1. triclinic KPbHF6 (space group P1): r²SCAN electron mass (at 18° from a) 0.99 m_e, electron mass (at 12° from [11−1]) 1.2 m_e, electron mass (at 11° from [011]) 1.3 m_e
2. monoclinic NaCuZrSe2S (space group C2/m): r²SCAN electron mass (along b) 0.29 m_e, electron mass (at 7° from the normal to the bc plane) 6.1 m_e, electron mass (at 7° from c) 20 m_e
3. trigonal Na2BeSnAs2 (space group P3m1): r²SCAN electron mass (in the ab plane) 0.43 m_e, electron mass (along c) 0.41 m_e
4. orthorhombic BaCu4S3 (space group Pnma): r²SCAN electron mass (along a) 0.50 m_e, electron mass (along b) 0.57 m_e, electron mass (along c) 0.69 m_e
5. triclinic Ca2TiWO6 (space group P-1): r²SCAN+U electron mass (at 21° from [1−10]) 0.51 m_e, electron mass (at 21° from [110]) 0.55 m_e, electron mass (normal to the ab plane) 5.2 m_e
6. triclinic C10H16Cl4N6Pd (space group P-1): r²SCAN+rVV10 electron mass (along b) 0.60 m_e
7. monoclinic Cs2KUS4 (space group P2/m): r²SCAN+rVV10 electron mass (along b) 8.8 m_e
8. monoclinic Nd2V2O4(SeO3)4·H2O (space group C2/c): r²SCAN electron mass (along c) 5.5 m_e
9. TlCaCl3 (space group Cmcm): r²SCAN+rVV10 electron mass (along a) 0.57 m_e, electron mass (along b) 1.4 m_e, electron mass (along c) 1.6 m_e
10. monoclinic BaCa(BO3)F (space group Cm): r²SCAN electron mass (at 13° from the normal to the ab plane) 0.52 m_e, electron mass (along b) 0.59 m_e, electron mass (at 13° from a) 0.62 m_e
11. monoclinic BaAg2SnSe2S2 (space group C2): r²SCAN+rVV10 electron mass (along b) 0.21 m_e, electron mass (along c) 0.30 m_e, electron mass (normal to the bc plane) 0.46 m_e
12. rhombohedral MgPtO3 (space group R3c): r²SCAN electron mass (in the ab plane) 1.5 m_e, electron mass (along c) 2.7 m_e
13. BaH2 (space group P63/mmc): r²SCAN electron mass (in the ab plane) 0.55 m_e, electron mass (along c) 0.32 m_e
14. rhombohedral GdCuO2 (space group R-3m): r²SCAN electron mass (in the ab plane) 0.77 m_e, electron mass (along c) 2.0 m_e
15. monoclinic AgGaTe3 (space group C2/c): r²SCAN+rVV10 electron mass (at 16° from [10−1]) 0.22 m_e, electron mass (at 10° from [101]) 0.45 m_e, electron mass (along b) 1.8 m_e
16. orthorhombic SrYAuTe3 (space group Pnma): r²SCAN+rVV10 electron mass (along b) 0.30 m_e, electron mass (along a) 0.95 m_e, electron mass (along c) 2.4 m_e